DFT results

Task: estimate the r²SCAN+rVV10 result for the band of the O-H stretch of weakly hydrogen-bonded OH bonded to Si (the lower in wavenumber of 2 such; 2 modes per cell) at the reacting site before the step O-H* + SiMe2(NMe2)2 → O-SiMe2(NMe2)* + HNMe2 on OH-terminated α-cristobalite SiO2(101) with 4.9 single Si-OH groups per nm² (cell area 1.6 nm²) (remark: such values missed their lab check in r2SCAN+rVV10).
Answer: harmonic band position averaged over modes with intensities as weights 3697 1/cm and harmonic frequency with H replaced by D 2693 1/cm